Calculated properties

[RPBE//rev-vdW-DF2] SiHCl3* → SiHCl2* + Cl* on Rh(111) (remark: it probably has a faster way to split): apparent activation energy relative to the gas-phase reactant = 1.17 eV
[rev-vdW-DF2] H2O* → OH* + H* on Mo(110) precovered with 6.2 Br/nm², surface cell area 1.12 nm² (remark: this method missed its lab check on clean surfaces' barriers; any barrier to entering the layer is left out): apparent activation energy relative to the gas-phase reactant = -0.08 eV
[rev-vdW-DF2] reaction Ir(acac)3* → Ir(CH3C(O)CC(CH3)O)(acac)2* + H* on Ir(111) precovered with 3.7 NH per nm², 1.61 nm² cell, acac: acetylacetonate (remark: this method missed its lab check on clean surfaces' barriers; the layer rearranges into a higher form than its reference, and a lower one may exist; the search may have missed a lower arrangement of the layer; any barrier to entering the layer is left out): apparent activation energy relative to the gas-phase reactant = -0.60 eV
[optB88-vdW//rev-vdW-DF2] reaction Ru(C6H6)(chd)* → Ru(cyclo[CCHCHCHCHCH])(chd)* + H* on Ru(0001) precovered with 7.5 H per nm², 1.59 nm² cell, chd: 1,3-cyclohexadiene (remark: the same calculation in rev-vdW-DF2 missed its lab check on clean surfaces' barriers; any barrier to entering the layer is left out): apparent activation energy relative to the gas-phase reactant = -0.70 eV